First-principles data

We ran PBE on titanium(II) sulfide [P-6m2] and found that its average Fermi velocity is 2.135 10⁵ m/s.